DFT results

| crystal | space group | system | method | remark | result |
|---|---|---|---|---|---|
| ordered In0.6Ga0.4P0.2As0.8 | R3m | - | PET-OMat-S (machine-learned potential) | - | ΔEf -0.3 eV/atom |
| BaNi2P2 | I4/mmm | (100) surface, 7.9 Å film | vdW-DF-C09 | - | electron work function 3.5 eV |
| PtS2Se2Sn | C2/m | 2D slab, 1 layer thick | HSE06@PBE | - | ionization energy 5.9 eV |
| vanadium nitride(11-20) surface | P63mc | 5.9 Å slab | PBEsol | - | mean nearest-neighbour distance 1.831 angstrom; extent of the slab's atomic coordinates along the surface normal 4.595 angstrom; minimum distance between any two atoms 1.790 angstrom |
| phenacite-type germanium nitride(0001) surface | - | 7.7 Å slab | LDA | - | electron affinity χ 5.4 eV |
| B32 LiZn(111) surface | - | 7.1 Å slab | PBE | doubtful: the k-mesh, or the interpolation on it, may be too coarse | near-Fermi-level density of states (DOS, window half-width ≈ 0.2 eV) 0.328 states/eV per atom |
| rock-salt scandium nitride(001) surface | - | 11.3 Å slab | PET-MAD-S 1.6+D3(BJ) (machine-learned potential) | - | E_surf 1.8 J m-2 |
| AlCu(110) surface | P4/mmm | 11.8 Å slab | PBEsol | - | mean nearest-neighbour distance 2.562 angstrom; extent of the slab's atomic coordinates along the surface normal 10.11 angstrom; minimum distance between any two atoms 2.506 angstrom |
| NaZnP | P4/nmm | - | revPBE | - | calculated Eg^dir 1.002 eV |
| ordered Al1.5Ga0.5PBr | - | 2D slab | SevenNet-l3i5 (machine-learned potential) | doubtful: the cell and its end members may not have kept one structure | mixing energy relative to isostructural Al2PBr and Ga2PBr sheets -27.91 meV/atom |
| monoclinic silver telluride(010) surface | - | 6.6 Å slab | LDA | doubtful: it includes the strain energy of another functional's geometry | E_surf 0.4 J m-2 |
| Al4BSb2As3 | Imm2 | - | PBEsol | - | formation energy referenced to the Imm2 phases of Al4BSb5 and Al4BAs5 34.78 meV/atom |
| CoNiSi4 | R-3m | point defect Ru_Co, 1-in-4 replacement | PBEsol | - | cell parameter a 3.803 angstrom; unit-cell parameter c 18.65 angstrom; average nearest-neighbor distance at the 8-coordinate dopant site 2.384 angstrom; volume change per atom 2.546 % |
| ordered InP0.25As0.5Sb0.25 | Pmm2 | neutral point defect Va_Sb, 32-atom host supercell | PBEsol | - | highest spin moment of any atom 0.071 μ_B |
| PtS2 | P-3m1 | sheet, 1 layer | LDA | doubtful | hole effective mass (harmonic mean over directions) 0.768 mₑ |
| boron phosphide | P63/mmc | neutral point defect Va_P, 48-atom host supercell | LAK | doubtful: the moment doesn't fit the electron count, so bands are partly filled on this k-mesh | calculated HOMO-LUMO gap 0.000 eV |
| CoIrNiSi6(100) surface | I4mm | 3.9 Å slab | r2SCAN | doubtful: it includes the strain energy of another functional's geometry | E_surf 1.5 J m-2 |
| GaLi2PTe(110) surface | P4/mmm | 10.1 Å slab | LDA | - | calculated band gap 0.0 eV |
| Cu3Al4 | C2/m | Cd substituting for Al (next to 5 Al and 7 Cu), 1 in 20 | r2SCAN | - | near-Fermi-level density of states (DOS, window half-width ≈ 0.4 eV) 0.327 states/eV per atom |
| C5Hf3W3 | Cm | point defect Ta_Hf (site 1 of 2), dopant: Ta, 16.7% | PBEsol+SOC | - | near-Fermi-level density of states (DOS, window half-width ≈ 0.4 eV) 0.362 states/eV per atom |
| fluorite-type CoSi2 | Fm-3m | Zn substituting for Co, 1 in 8 | LAK | doubtful: it includes the strain energy of another functional's geometry | substitution energy E_sub 1.8 eV |
| Hf2S2Se4Zr | Cm | point defect As_S, 1-in-6 replacement | rVV10 | doubtful | total spin magnetic moment of the cell 0.189 μ_B; highest spin moment of any atom 0.031 μ_B |
| InGa3Sb4 | Amm2 | - | PET-OMAD-S (machine-learned potential) | - | Voigt–Reuss–Hill shear modulus 24.79 GPa; VRH Young's modulus 63.29 GPa; isotropic Poisson ratio (VRH) 0.277; Vickers hardness (empirical model) 3.743 GPa |
| Bi4IKO6 | P6/mmm | - | PBE | doubtful | hole effective mass (harmonic mean over directions) 1.492 mₑ |
| Cd6S5Se | P1 | - | MS2 | - | hole effective mass (harmonic mean over directions) 0.398 mₑ |
| AgTi2 | I4/mmm | neutral point defect Ti_Ag, in-plane strain: +2% biaxial, plane: (001), cell size: 27 atoms, μ_Ti at the Ti-rich limit | PET-MAD-S 1.6 (machine-learned potential) | - | E_form 0.6 eV |
| diiron arsenide(001) surface | P4/nmm | 11.5 Å slab | LDA | doubtful: it includes the strain energy of another functional's geometry | E_surf 1.5 J m-2 |
| GeSiW | Cm | point defect Sb_Ge (site 3 of 5), dopant: Sb, 6.67% | r2SCAN | - | cell parameter a 8.024 angstrom; b-axis length 4.643 angstrom; unit-cell parameter c 12.27 angstrom; average nearest-neighbor distance at the 10-coordinate dopant site 2.736 angstrom; volume change per atom 1.236 % |
| HfSi2Ta | P4/mmm | neutral point defect Va_Hf, 32-atom host supercell | r2SCAN | - | near-Fermi-level density of states (DOS, window half-width ≈ 0.4 eV) 0.478 states/eV per atom |
| Se6Sn2Ti | C2/m | 2D slab, 1 layer thick | PBE+D3(BJ) | - | ΔEf -0.5 eV/atom |
| Ag6ScZr | P-6m2 | - | PBEsol | - | near-Fermi-level density of states (DOS, window half-width ≈ 0.4 eV) 0.740 states/eV per atom |
| ordered In0.2Ga0.4Al0.4N | R3m | neutral point defect Cu_i, 30-atom host supercell | LAK | doubtful | calculated widest band gap in the vicinity of the Fermi level 0.388 eV |